formula & space group & theory & bandgap calculated with spin–orbit coupling (SOC) [eV] \\
\hline
PtCrO$_2$ & R$\bar{3}$m & r²SCAN+U & 0.00 \\